Calculated properties

compound	space group	case	theory	remark	result
LiAu2	P-3m1	neutral Au vacancy, under +1.2% of biaxial strain in the (0001) plane ({111} on the underlying cubic axes), 27-atom cell	PBEsol	-	avg. 1NN radial relaxation around the defect (+ outward, − inward) -0.037 Å; largest host-atom relaxation distance 0.055 Å
LaY	R3m, #160	(11-20) surface, 5.5 Å film	rev-vdW-DF2	doubtful: it includes the strain energy of another functional's geometry	γ_surf 1.05 J/m^2
AlNW2	P6_3/mmc, #194	(10-10) surface, 4.9 Å film	PBEsol	-	electron work function 4.36 eV
Al2As2In3Sb3	Imm2, #44	(100) surface, 6.7 Å film	PBE	-	VBM depth below vacuum 4.70 eV